bare noncrystalline Al2O3, methoxo(methyl)bis(methylcyclopentadienyl)hafnium adsorbed, supercell area of 1.11 nm² by transition-state theory on HSE06-D3(BJ)//r2SCAN+rVV10 (remark: not checked against measurements; one patch of a glass that a learned potential made; the adsorbed molecule has a nearly broken bond) => Arrhenius E_a for molecular desorption at 250 °C 2.88 eV, log10 of the molecular desorption rate constant in s⁻¹ at 150 °C -13.4, log10 of the molecular desorption rate constant in s⁻¹ at 250 °C -6.9, log10 of the molecular desorption rate constant in s⁻¹ at 350 °C -2.4, log10 of the molecular desorption rate constant in s⁻¹ at 450 °C 0.7
clean (0001) facet of Ru, methoxo(methyl)bis(methylcyclopentadienyl)hafnium adsorbed on a full inhibitor layer of pyridine (bound by pyridine → pyridine*; 2.5 per nm²), less one molecule per cell,, supercell area of 1.57 nm² by transition-state theory on optB88-vdW//r2SCAN+rVV10 (remark: not checked against measurements; with estimated vibrations) => Arrhenius E_a for molecular desorption at 250 °C 1.37 eV, log10 of the molecular desorption rate constant in s⁻¹ at 150 °C 5.1, log10 of the molecular desorption rate constant in s⁻¹ at 250 °C 8.2, log10 of the molecular desorption rate constant in s⁻¹ at 350 °C 10.3
amorphous SiO2 with 4.1 OH/nm², tetrakis(ethylmethylamido)hafnium adsorbed on a full inhibitor layer of butylphosphonic acid (bound by BuPO3H2 + OH* → PC4H10O3* + H2O; 3.4 per nm²), supercell area of 1.45 nm² by transition-state theory on r2SCAN+rVV10 (remark: not checked against measurements; one patch of a glass that a learned potential made; the slab has a lower form; with estimated vibrations) => Arrhenius E_a for molecular desorption at 250 °C 0.85 eV, log10(ν_des / s⁻¹) for desorption of the intact molecule at 250 °C 20.4, log10 of the molecular desorption rate constant in s⁻¹ at 150 °C 10.3, log10 of the molecular desorption rate constant in s⁻¹ at 250 °C 12.2
O-precovered W(110) (θ = 0.5 ML, threefold hollows, 2×1 structure), tetrakis(dimethylamido)hafnium adsorbed, supercell area of 1.13 nm² by transition-state theory on optB88-vdW//r2SCAN+rVV10 (remark: not checked against measurements; the adsorbed molecule has a nearly broken bond) => Arrhenius E_a for molecular desorption at 250 °C 2.56 eV, log10 of the molecular desorption rate constant in s⁻¹ at 150 °C -6.4, log10 of the molecular desorption rate constant in s⁻¹ at 250 °C -0.6, log10 of the molecular desorption rate constant in s⁻¹ at 350 °C 3.4, log10 of the molecular desorption rate constant in s⁻¹ at 450 °C 6.2
pristine (100) surface of TiN, Mo(C6H6)2 adsorbed on a full inhibitor layer of aniline (bound by aniline → C6H6N* + ½ H2; 4.5 per nm²), supercell area of 1.78 nm² by transition-state theory on optB88-vdW//r2SCAN+rVV10 (remark: not checked against measurements; a structure isn't fully relaxed; with estimated vibrations) => Arrhenius E_a for molecular desorption at 250 °C 0.62 eV, log10 of the molecular desorption rate constant in s⁻¹ at 150 °C 9.0, log10 of the molecular desorption rate constant in s⁻¹ at 250 °C 10.5, log10 of the molecular desorption rate constant in s⁻¹ at 350 °C 11.4
amorphous HfO2 with 6.7 OH/nm², (cyclopentadienyl)tris(dimethylamido)hafnium adsorbed on a full inhibitor layer of butanethiol (bound by BuSH + OH* → C4H9S* + H2O; 3.3 per nm²), less one molecule per cell,, supercell area of 1.19 nm² by transition-state theory on optB88-vdW//r2SCAN+rVV10 (remark: not checked against measurements; one patch of a glass that a learned potential made; with estimated vibrations) => Arrhenius E_a for molecular desorption at 250 °C 0.97 eV, log10 of the molecular desorption rate constant in s⁻¹ at 150 °C 7.6, log10 of the molecular desorption rate constant in s⁻¹ at 250 °C 9.8, log10 of the molecular desorption rate constant in s⁻¹ at 350 °C 11.3
clean (110) facet of Mo, MoO2Cl2 adsorbed on a full inhibitor layer of thiophene (bound by thiophene → C4H4S*; 2.6 per nm²), supercell area of 1.54 nm² by transition-state theory on optB88-vdW//r2SCAN+rVV10 (remark: not checked against measurements; with estimated vibrations) => Arrhenius E_a for molecular desorption at 400 °C 1.96 eV, log10 of the molecular desorption rate constant in s⁻¹ at 250 °C -0.7, log10 of the molecular desorption rate constant in s⁻¹ at 400 °C 3.5, log10 of the molecular desorption rate constant in s⁻¹ at 550 °C 6.2
native oxide of tungsten, modeled as amorphous WO3 with 4.1 OH per nm², MoCl5 adsorbed on a full inhibitor layer of butylphosphonic acid (bound by BuPO3H2 + OH* → PC4H10O3* + H2O; 1.4 per nm²), less one molecule per cell,, supercell area of 1.46 nm² by transition-state theory on optB88-vdW//r2SCAN+rVV10 (remark: not checked against measurements; one patch of a glass that a learned potential made; with estimated vibrations) => Arrhenius E_a for molecular desorption at 400 °C 1.01 eV, log10 of the molecular desorption rate constant in s⁻¹ at 250 °C 8.2, log10 of the molecular desorption rate constant in s⁻¹ at 400 °C 10.4, log10 of the molecular desorption rate constant in s⁻¹ at 550 °C 11.7
amorphous Ta2O5 with 4.7 OH/nm², (2,4-dimethylpentadienyl)(ethylcyclopentadienyl)ruthenium adsorbed, supercell area of 1.27 nm² by transition-state theory on r2SCAN+rVV10 (remark: not checked against measurements; one patch of a glass that a learned potential made; the slab has a lower form) => Arrhenius E_a for molecular desorption at 250 °C 1.35 eV, log10(ν_des / s⁻¹) for desorption of the intact molecule at 250 °C 18.8, log10 of the molecular desorption rate constant in s⁻¹ at 150 °C 2.7, log10 of the molecular desorption rate constant in s⁻¹ at 250 °C 5.8, log10 of the molecular desorption rate constant in s⁻¹ at 350 °C 7.8, log10 of the molecular desorption rate constant in s⁻¹ at 450 °C 9.3
bare C54-TiSi2(001), tetrakis(dimethylamido)hafnium adsorbed on a full inhibitor layer of butylphosphonic acid (bound by BuPO3H2 → PC4H10O3* + H*; 3.8 per nm²), less one molecule per cell,, 1.57 nm² cell by transition-state theory on optB88-vdW//r2SCAN+rVV10 (remark: not checked against measurements; the slab has a lower form; with estimated vibrations) => Arrhenius E_a for molecular desorption at 250 °C 1.03 eV, log10 of the molecular desorption rate constant in s⁻¹ at 150 °C 6.8, log10 of the molecular desorption rate constant in s⁻¹ at 250 °C 9.1, log10 of the molecular desorption rate constant in s⁻¹ at 350 °C 10.7
a-Si3N4 with 4.3 NH2/nm² and 4.3 NH/nm², bis(ethylcyclopentadienyl)ruthenium adsorbed on a full inhibitor layer of dichlorodimethylsilane (bound by SiMe2Cl2 + H* → SiC2H6Cl* + HCl; 2.6 per nm²), supercell area of 1.16 nm² by transition-state theory on optB88-vdW//r2SCAN+rVV10 (remark: not checked against measurements; one patch of a glass that a learned potential made; the slab has a lower form; with estimated vibrations) => Arrhenius E_a for molecular desorption at 250 °C 0.98 eV, log10 of the molecular desorption rate constant in s⁻¹ at 150 °C 6.5, log10 of the molecular desorption rate constant in s⁻¹ at 250 °C 8.8, log10 of the molecular desorption rate constant in s⁻¹ at 350 °C 10.3
amorphous TiO2 with 4.1 OH per nm², trimethoxy(propyl)silane adsorbed, 1.46 nm² cell by transition-state theory on ωB97M-V//r2SCAN+rVV10 (remark: not checked against measurements; one patch of a glass that a learned potential made) => Arrhenius E_a for molecular desorption at 250 °C 1.32 eV, log10 of the molecular desorption rate constant in s⁻¹ at 150 °C 4.7, log10 of the molecular desorption rate constant in s⁻¹ at 250 °C 7.7, log10 of the molecular desorption rate constant in s⁻¹ at 350 °C 9.7, log10 of the molecular desorption rate constant in s⁻¹ at 450 °C 11.2
bare Cu(111), pinacolborane adsorbed, 0.88 nm² cell by transition-state theory on optB88-vdW//r2SCAN+rVV10 (remark: not checked against measurements) => Arrhenius E_a for molecular desorption at 250 °C 0.53 eV, log10 of the molecular desorption rate constant in s⁻¹ at 150 °C 10.2, log10 of the molecular desorption rate constant in s⁻¹ at 250 °C 11.4, log10 of the molecular desorption rate constant in s⁻¹ at 350 °C 12.2, log10 of the molecular desorption rate constant in s⁻¹ at 450 °C 12.8
clean (111) facet of Ir, MoCl5 adsorbed, supercell area of 1.02 nm² by transition-state theory on optB88-vdW//r2SCAN+rVV10 (remark: not checked against measurements) => Arrhenius E_a for molecular desorption at 250 °C 3.26 eV, log10 of the molecular desorption rate constant in s⁻¹ at 150 °C -19.9, log10 of the molecular desorption rate constant in s⁻¹ at 250 °C -12.4, log10 of the molecular desorption rate constant in s⁻¹ at 350 °C -7.4, log10 of the molecular desorption rate constant in s⁻¹ at 450 °C -3.8
AlN(0001) surface terminated by NH2 on three quarters of the top Al and by NH3 on the remaining quarter, (2,4-dimethylpentadienyl)(ethylcyclopentadienyl)ruthenium adsorbed, supercell area of 1.00 nm² by transition-state theory on HSE06-D3(BJ)//r2SCAN+rVV10 (remark: not checked against measurements; crowded by its periodic images; the polar slab has an unscreened field) => Arrhenius E_a for molecular desorption at 250 °C 0.72 eV, log10 of the molecular desorption rate constant in s⁻¹ at 150 °C 9.1, log10 of the molecular desorption rate constant in s⁻¹ at 250 °C 10.8, log10 of the molecular desorption rate constant in s⁻¹ at 350 °C 11.9, log10 of the molecular desorption rate constant in s⁻¹ at 450 °C 12.6